Calculated properties

Q: What does HSE give for calcium lutetium silicide (CaLuSi2) [Amm2]?
A: The DOS near EF (about ±0.2 eV) is 0.411 states/eV per atom, the mean Fermi speed is 5.018 10⁵ m/s, the Voigt–Reuss–Hill shear modulus is 57.08 GPa, the VRH Young's modulus is 136.7 GPa, the Hill-averaged Poisson ratio is 0.198 and the polycrystalline longitudinal sound velocity is 5.398 km/s.

Task: estimate the GGA-PBEsol result for Si2CSn [Pmm2] (remark: doubtful: the average over energy may be far from the value at the Fermi level itself, and can even change the other way).
Answer: DOS near EF (about ±0.2 eV) 0.417 states/eV per atom

Task: estimate the BEEF-vdW result for β-WB [Cmcm] (+1.6% uniaxial strain along [010]).
Answer: DOS near EF (about ±0.2 eV) 0.429 states/eV per atom, mean Fermi speed 6.332 10⁵ m/s, elastic strain energy 2.641 meV atom⁻¹ and uniaxial tensile stress (negative in compression) 4.660 GPa

Task: estimate the vdW-DF-C09 result for the Mn-Ni-Al compound Mn4NiAl5 [P4/mmm].
Answer: DOS near EF (about ±0.2 eV) 0.513 states/eV per atom, spin polarization near the Fermi level -32.45 % and largest atomic spin magnetic moment 2.146 μB